| compound | symmetry | case | method | result |
|---|---|---|---|---|
| Pt3S2Se4 | C2/m | sheet, 1 layer | PBE+D3(BJ) | mean distance to the nearest neighbour 2.450 Å; height between the outermost atoms 2.700 Å; lattice constant a 6.316 Å; lattice constant b 10.95 Å |
| CoSO | P3m1, No. 156 | sheet, 2 layers | PBE+D3(BJ) | mean distance to the nearest neighbour 2.025 Å; height between the outermost atoms 6.778 Å; mean spacing of the layers 4.574 Å |
| AlIn5Te3Se3 | - | sheet | r2SCAN | mean distance to the nearest neighbour 2.662 Å; height between the outermost atoms 5.728 Å; lattice constant a 4.138 Å; lattice constant b 21.43 Å; mean distance from In to its 4 nearest neighbours 2.771 Å; mean distance from Al to its 4 nearest neighbours 2.533 Å |
| (010) ordered WSi₁.₅Ge₀.₅ surface | Amm2, No. 38 | 4.6 Å film | r2SCAN | mean distance to the nearest neighbour 2.536 Å; distance between the film's outermost nuclei 3.081 Å; shortest distance between two atoms 2.482 Å |
| (11-20) HfSiC₂ surface | P3m1, No. 156 | 5.0 Å film | PBEsol | mean distance to the nearest neighbour 1.938 Å; distance between the film's outermost nuclei 3.688 Å; shortest distance between two atoms 1.790 Å |
| (001) Ti₂Pd₃ surface | Cmcm, No. 63 | 9.1 Å film | PBEsol | mean distance to the nearest neighbour 2.572 Å; distance between the film's outermost nuclei 6.806 Å; shortest distance between two atoms 2.555 Å |
| chalcopyrite AgGaS2 | I-42d | (110) surface, 8.0 Å film | PBEsol | mean distance to the nearest neighbour 2.310 Å; distance between the film's outermost nuclei 7.039 Å; shortest distance between two atoms 2.198 Å |
| (110) ordered Zr₀.₅Ti₀.₅C surface | P4/mmm, No. 123 | 4.5 Å film | PBE | mean distance to the nearest neighbour 2.141 Å; distance between the film's outermost nuclei 2.293 Å; shortest distance between two atoms 2.021 Å |
| (100) AgAl₃ surface | C2/m, No. 12 | 14.3 Å film | PBE | mean distance to the nearest neighbour 2.794 Å; distance between the film's outermost nuclei 11.99 Å; shortest distance between two atoms 2.788 Å |
| (11-20) AlTaCSi surface | R3m, No. 160 | 7.6 Å film | r2SCAN | mean distance to the nearest neighbour 2.124 Å; distance between the film's outermost nuclei 6.498 Å; shortest distance between two atoms 1.988 Å |
| (11-20) GaAl₂Sb₃ surface | P3m1, No. 156 | 4.4 Å film | PBEsol | mean distance to the nearest neighbour 2.617 Å; distance between the film's outermost nuclei 2.778 Å; shortest distance between two atoms 2.604 Å |
| (100) Ga₂AlP₃ surface | Imm2, No. 44 | 11.7 Å film | PBE | mean distance to the nearest neighbour 2.361 Å; distance between the film's outermost nuclei 10.14 Å; shortest distance between two atoms 2.339 Å |
| (001) PdNi₅ surface | P2/m, No. 10 | 6.1 Å film | PBEsol | mean distance to the nearest neighbour 2.467 Å; distance between the film's outermost nuclei 4.147 Å; shortest distance between two atoms 2.455 Å |
| (110) LiLu₂Pt surface | Fm-3m, No. 225 | 4.8 Å film | r2SCAN | mean distance to the nearest neighbour 2.799 Å; distance between the film's outermost nuclei 2.872 Å; shortest distance between two atoms 2.715 Å |
| (001) NiAl₂ surface | Immm, No. 71 | 16.0 Å film | PBE | mean distance to the nearest neighbour 2.559 Å; distance between the film's outermost nuclei 14.80 Å; shortest distance between two atoms 2.539 Å |
| (11-20) GaAlNAs surface | P3m1, No. 156 | 7.1 Å film | PBEsol | mean distance to the nearest neighbour 2.003 Å; distance between the film's outermost nuclei 6.643 Å; shortest distance between two atoms 1.811 Å |